DFT (PBEsol) run on AlN, +1.5% shear strain between [0001] and [1-100] finished: elastic strain energy = 0.817 meV per atom, shearing stress = 1.662 GPa
SevenNet-l3i5 (machine-learned potential) run on AuCuDy₂ [Fm3̄m, cubic], +3% shear strain between [110] and [001] finished: elastic strain energy = 1.543 meV per atom, shearing stress = 0.742 GPa
DFT (PBEsol) run on ZnSe, +1.5% uniaxial strain along [001] finished: elastic strain energy = 0.787 meV per atom, applied uniaxial stress (σ > 0 for tension) = 0.766 GPa
DFT (PBEsol) run on Fr2Tl2I3Br [Pm], +2% uniaxial strain along [001] finished: elastic strain energy = 0.548 meV per atom, applied uniaxial stress (σ > 0 for tension) = 0.187 GPa
DFT (r2SCAN) run on rock-salt SnSe [Fm-3m], -3% uniaxial strain along [111] finished: elastic strain energy = 3.930 meV per atom, applied uniaxial stress (σ > 0 for tension) = -1.501 GPa
DFT (PBEsol) run on AlBAs₂ [R3m, rhombohedral], -1% biaxial strain in the (0001) plane finished: elastic strain energy = 2.384 meV per atom, mean biaxial stress (tension positive) = -1.994 GPa
DFT (r2SCAN) run on cubic Hf3N4 [I-43d], -3% uniaxial strain along [110] finished: elastic strain energy = 10.44 meV per atom, applied uniaxial stress (σ > 0 for tension) = -10.99 GPa
DFT (PBEsol) run on ordered Hg₀.₇₅Zn₀.₂₅S₀.₂₅Te₀.₇₅ [R3m, rhombohedral], +2.4% biaxial strain in the (11-20) plane, other dimensions held finished: elastic strain energy = 10.61 meV per atom, mean biaxial stress (tension positive) = 2.229 GPa
PET-OMat-S (machine-learned potential) run on Mg₂GeO₄ [Fd3̄m, cubic], -2% biaxial strain in the (001) plane finished: elastic strain energy = 7.629 meV per atom, mean biaxial stress (tension positive) = -6.060 GPa
DFT (PBEsol) run on CuBiW2O8 [P1], +1% biaxial strain in the (001) plane finished: elastic strain energy = 1.470 meV per atom, mean biaxial stress (tension positive) = 1.768 GPa
DFT (PBEsol) run on chalcopyrite InCuS₂, +2% biaxial strain in the (001) plane finished: elastic strain energy = 3.609 meV per atom, mean biaxial stress (tension positive) = 1.391 GPa
DFT (PBEsol) run on rock-salt CaO [Fm-3m], -0.8% uniaxial strain along [110] finished: elastic strain energy = 0.609 meV per atom, applied uniaxial stress (σ > 0 for tension) = -1.564 GPa
DFT (r2SCAN) run on AlB₂N₃ [P3m1, trigonal], -0.5% uniaxial strain along [11-20] finished: elastic strain energy = 0.338 meV per atom, applied uniaxial stress (σ > 0 for tension) = -2.570 GPa
SevenNet-l3i5 (machine-learned potential) run on rutile GeO₂, -0.8% uniaxial strain along [001] finished: elastic strain energy = 0.748 meV per atom, applied uniaxial stress (σ > 0 for tension) = -3.098 GPa
MACE-MPA-0 (machine-learned potential) run on hexagonal SnFe₃, +2.4% biaxial strain in the (0001) plane, other dimensions held finished: elastic strain energy = 10.46 meV per atom, mean biaxial stress (tension positive) = 4.657 GPa
AM05 run on Li₃Cl₂At [Imm2, orthorhombic], +2.4% biaxial strain in the (001) plane finished: elastic strain energy = 1.320 meV per atom, mean biaxial stress (tension positive) = 0.327 GPa